First-principles data

* KCuSc2Te4 in Cmcm: HSE06 net moment 0.0 μB per atom
* TiNi3H in Pm-3m: r2SCAN net moment 0.2 μB per atom
* GaCdCuCs$_2$S$_4$ in Ima2, No. 46: r2SCAN net moment 0.0 μB per atom
* CaGa2O4 in P21/c: r2SCAN net moment 0.0 μB per atom
* Mg3HgSe4 in P-43m: r²SCAN+rVV10 net moment 0.0 μB per atom
* YAuC in C2/m: r2SCAN net moment 0.0 μB per atom
* SnGaIn$_6$O$_{12}$ in R$\bar{3}$, No. 148: r2SCAN net moment 0.0 μB per atom
* NaKSi$_2$ in I4$_1$/acd, No. 142: r2SCAN net moment 0.0 μB per atom
* Be2(NH3)B4N4F4 in R3: r²SCAN+rVV10 net moment 0.0 μB per atom
* GaInCd$_3$As$_2$Se$_2$S in Cm, No. 8: r2SCAN net moment 0.0 μB per atom
* AlBa$_3$N$_3$ in P$\bar{1}$, No. 2: r2SCAN net moment 0.0 μB per atom
* MnCrSi$_4$ in P2, No. 3: r2SCAN net moment 0.2 μB per atom
* PbLa3TbSi3O13 in P63: r2SCAN (remark: 4f moments left out) net moment 0.0 μB per atom
* Bi$_4$Au$_3$ThLaBa in Cc, No. 9: r2SCAN net moment 0.0 μB per atom
* LuIrPt2Si in P4mm: PBEsol net moment 0.0 μB per atom
* PdBe2 in Fd-3m: PBEsol net moment 0.0 μB per atom
* Sc2SbSe in Pmmn: r2SCAN net moment 0.0 μB per atom
* Ba2SrFeMo2O9 in P4mm: r2SCAN net moment 0.0 μB per atom
* Mg2B2O in R-3m: r2SCAN net moment 0.0 μB per atom
* RhPtAgO$_4$ in Imma, No. 74: r2SCAN net moment 0.0 μB per atom
* molybdenum trioxide in P2$_1$/c, No. 14: HSE06 net moment 0.0 μB per atom
* AlCdAgTe$_3$ in C222$_1$, No. 20: r2SCAN net moment 0.0 μB per atom
* CdSn2I6 in R-3: r²SCAN+rVV10 net moment 0.0 μB per atom
* Ti$_2$PTe$_2$ in R$\bar{3}$m, No. 166: HSE06+D3 net moment 0.0 μB per atom